PBEsol ΔSCF on r2SCAN+rVV10 geometries predicts that a surface Mo atom (bonded to 10 Mo, and to N of the adsorbate; 0.4 Å above the adsorbate-free surface's top heavy atom; one of 2 alike) beside intact adsorbed Mo(NtBu)2(NMe2)2 on clean (110) surface of molybdenum (surface concentration Γ = 0.65 nm⁻²) (remark: its lab check passed, but had no case like this; at best metastable, as a reacted form is lower) has a Mo 3d5/2 core-level binding energy relative to E_F (calibrated against one experimental peak) of 228.09 eV and a Mo 3d5/2 binding energy shift relative to the substrate peak of 0.20 eV.